Computed values

Mo₅CuAl₂ (P4̄m2, #115), neutral Mo antisite on the Cu site (Mo_Cu), 32-site supercell by HSEsol → density of states within about 0.4 eV of the Fermi level 0.439 states/eV per atom
VRh₅ (Cmmm, #65), (010) surface, 22.5 Å thick film by LDA (VWN) → density of states within about 0.2 eV of the Fermi level 0.920 states/eV per atom
AgTeF₆ (Fm3̄m, #225), neutral F self-interstitial (Fᵢ), 32-site supercell, all Δμ = 0 relative to the elemental phases by r²SCAN-L (remark: doubtful: it includes the strain energy of another functional's geometry) → formation energy 0.29 eV
NaAlSe₂ (C2/c, #15), (010) surface, 13.2 Å thick film by PBEsol → surface energy 0.15 J/m2
K₂CdO₂ (Pbcn, #60), (010) surface, 9.2 Å thick film by r²SCAN+D3(BJ)-ATM → computed smallest direct gap 1.577 eV
Cu3In (I4/mmm) by mBEEF → density of states within about 0.2 eV of the Fermi level 0.264 states/eV per atom, mean Fermi velocity 12.86 10⁵ m/s
ordered Zn₀.₅Hg₀.₅S₀.₂₅Te₀.₇₅ (Cm, #8) by BEEF-vdW → computed band gap 0.00 eV
Ru₄Rh₃ (P6₃/m, #176), (0001) surface, 8.5 Å thick film by LDA → work function 5.27 eV
Pd₆InSb (P4/mmm, #123), neutral Sb monovacancy (V_Sb), 32-site supercell, all Δμ = 0 relative to the elemental phases by r2SCAN → formation energy 3.36 eV
Zn8S5Te3 (Cm) by PET-OMAD-S (machine-learned potential) → bulk modulus 62 GPa
ScSe₂ (C2/m, #12), (001) surface, 5.2 Å thick film by HSE06 → mean distance to the nearest neighbour 2.516 Å, distance between the film's outermost nuclei 3.194 Å, shortest distance between two atoms 2.396 Å
Mo3S4 (R-3), In substituting for Mo, 1 in 12 by r2SCAN → lattice constant a 9.409 Å, lattice constant c 10.93 Å, mean distance from the doped site to its 10 nearest neighbours 2.876 Å, change in volume per atom 4.302 %
ordered GeS₀.₂₅Se₀.₂₅Te₀.₅ (R3m, #160), neutral O in an interstitial position (Oᵢ), 32-site supercell, all Δμ = 0 relative to the elemental phases by optB86b-vdW (remark: doubtful: it includes the strain energy of another functional's geometry) → formation energy -0.69 eV
BaPdSn₃ (I4mm, #107), (100) surface, 4.9 Å thick film by r2SCAN → work function 3.83 eV
MgTiAu₄ (P4/mmm, #123), (110) surface, 9.6 Å thick film by r2SCAN → mean distance to the nearest neighbour 2.760 Å, distance between the film's outermost nuclei 7.479 Å, shortest distance between two atoms 2.706 Å
Hf3Co8Cu (R3m), neutral Co vacancy (site 2 of 4), 36-atom cell by PBEsol → density of states within about 0.4 eV of the Fermi level 1.221 states/eV per atom, spin polarisation near the Fermi level -34.06 %, net spin moment of the cell 15.85 μB, largest spin moment on one atom 0.960 μB
CaGa₃Al (I4mm, #107), Zn on the Al site (Zn_Al), site fraction 1/9 by r²SCAN+D3(BJ) → substitution energy -0.27 eV
MgPtAl₅ (P4/mmm, #123), Zn on the Al site (Zn_Al) (11-fold site), site fraction 1/20 by BEEF-vdW → density of states within about 0.4 eV of the Fermi level 0.339 states/eV per atom
Rh2O3(II)-type alumina, vanadium on the Al site, site fraction 1/16 by vdW-DF (remark: doubtful) → computed widest gap near the Fermi level 2.534 eV [observed: undoped Al2O3 (α, R-3c): band gap 8.8 eV (300 K)]
Mo2Te2SeS, sheet by SCAN (remark: doubtful) → ionization potential 5.31 eV
Ti₂MoMn₃ (P4/mmm, #123), (110) surface, 8.3 Å thick film by r2SCAN (remark: doubtful) → work function 4.51 eV
ScPtPdNi (Pmmm, #47), neutral Ni monovacancy (V_Ni), 32-site supercell, all Δμ = 0 relative to the elemental phases by MACE-MPA-0 (machine-learned potential) → formation energy 1.12 eV
SrRh₆SiAs₃ (P6̄m2, #187) by r2SCAN → lattice constant a 7.190 Å, lattice constant c 3.803 Å
CdSnCl6 (R-3), neutral Cd interstitial, 32-atom cell, from the pure elements by SCAN+rVV10 (remark: doubtful: it includes the strain energy of another functional's geometry) → formation energy -0.74 eV